Calculated properties

When AsNbP3Ta3 (Cm) is calculated with DFT-LDA, the calculated Eg is 0.00 eV.